When a surface Hf atom (bonded to 4 F and O, and to O and C of the adsorbate; 0.2 Å below the adsorbate-free surface's top heavy atom) beside intact adsorbed AlMe2(OiPr) on fluorinated monoclinic HfO2(-111) with a surface F density of 18.3 × 10¹⁴ cm⁻² (0.76 nm⁻² coverage) is calculated with r2SCAN ΔSCF on r2SCAN+rVV10 geometries (remark: its lab check passed, but had no case like this; the surface is metastable, as it has a lower form; a bond of the surface opens; less sure for a transition metal in a compound), the initial-state component of the Hf 4f7/2 binding energy shift with respect to the substrate line is 0.65 eV.